SrCa2Zn2 in #12 / HSE06 / density of states within about 0.4 eV of the Fermi energy: 0.696 states/eV per atom
SrAg2BiF8 in #2, point defect V_F^× (next to 1 Ag), cell size N_atoms = 36 / HSE06 / density of states within about 0.4 eV of the Fermi energy: 0.359 states/eV per atom
La2AgSi3 in #187, point defect O_i^×, cell size N_atoms = 24 / PBEsol / density of states within about 0.4 eV of the Fermi energy: 0.522 states/eV per atom
Hf3Zr3NiSb2 in P31m, neutral Zr-on-Hf antisite, 27-atom cell / MS-B86bl / density of states within about 0.4 eV of the Fermi energy: 0.727 states/eV per atom
Mo9Pt2Ag in #10, point defect Ag_Pt^×, 24-atom supercell, elemental reference states / MS-B86bl (remark: doubtful: it includes the strain energy of another functional's geometry) / E_f: 2.07 eV
ordered Ag2Te0.5Se2.5 in #87 / r²SCAN+SOC (remark: doubtful: it includes the strain energy of another functional's geometry) / formation energy from the elements: -0.08 eV atom⁻¹
CrPd2O6, point defect V_O^× (next to 1 Cr and 2 Pd) in a sheet, cell size N_atoms = 27 / HSEsol (remark: doubtful: the run may have ended in a false, metastable or unconverged electronic or spin state) / E_vac − E_CBM: 7.18 eV
NiCu3Al2 in P3m1, Zn substituting for Al (site 1 of 4), 25% Zn / r2SCAN (remark: doubtful: the cells may be in different spin or electronic states, so their differences needn't come from the stated change) / density of states within about 0.4 eV of the Fermi energy: 0.466 states/eV per atom / total spin moment m_s of the cell: 0.358 μ_B
HfNiSi3 in #65 / PET-OMat-S (machine-learned potential) / lowest optical phonon frequency at Γ (imaginary shown as negative): -41.89 1/cm
β-barium hexafluorozirconate, (110)-oriented surface, 9.5 Å slab / r2SCAN / surface energy per unit area: 0.38 J/m^2
Ca3STe2 in #194, (10-10)-oriented surface, 7.3 Å slab / PBEsol (remark: doubtful: the cells may differ in a second way, such as a distortion that only some of them made, so their differences needn't come from the stated change) / ionization energy: 3.93 eV
ordered In0.6Al0.3Ga0.1P in #5 / r2SCAN / formation energy from the elements: -0.48 eV atom⁻¹
PtAg5 in #187, point defect Cu_Ag (site 2 of 3), sublattice concentration 1/20 / PBEsol (remark: doubtful) / density of states within about 0.4 eV of the Fermi energy: 0.356 states/eV per atom
BiSbSeTe2 in #8, nanosheet, 2-layer / r²SCAN+rVV10 (remark: doubtful) / E_vac − E_CBM: 5.11 eV
ScNbPd14 in P4/mmm, Li substituting for Pd (site 2 of 5), 1 in 28 / HSE06 / density of states within about 0.4 eV of the Fermi energy: 0.552 states/eV per atom
zinc-blende indium phosphide in #216, point defect Na_In, sublattice concentration 1/16 / SevenNet-l3i5 (machine-learned potential) / substitution energy E_sub: 0.91 eV
Ba3Au2In7 in #166 / r2SCAN / length of lattice vector a: 6.339 Å / cell parameter along the c axis: 29.32 Å
Ti2Al in #189, (10-10)-oriented surface, 8.7 Å slab / SG4 / calculated bandgap: 0.00 eV
Sc4PdIn3 in #123, (110)-oriented surface, 4.6 Å slab / HSE06 (remark: doubtful: it includes the strain energy of another functional's geometry) / surface energy per unit area: 1.10 J/m^2
Ag7Cu2 in P-1 / MACE-MPA-0 (machine-learned potential) (remark: doubtful: it relaxed to a cell whose proportions differ from the given one's by over 8%) / average volume per atom: 16.8 A^3/atom
Hf2V3Fe in #194 / PBEsol+DMFT / calculated bandgap: 0.00 eV
In2Al4As3Sb3 in #156, point defect Al_Sb^× (site 2 of 3), cell size N_atoms = 48 / r2SCAN (remark: doubtful) / total spin moment m_s of the cell: 0.211 μ_B / max. atomic spin moment m_s: 0.019 μ_B
MgYCuP2 in #156 / WC (remark: doubtful: it includes the strain energy of another functional's geometry) / formation energy from the elements: -0.93 eV atom⁻¹
YCu6Ga6 in #12, point defect V_Cu^× (site 2 of 2), cell size N_atoms = 26 / r²SCAN+SOC / density of states within about 0.4 eV of the Fermi energy: 0.267 states/eV per atom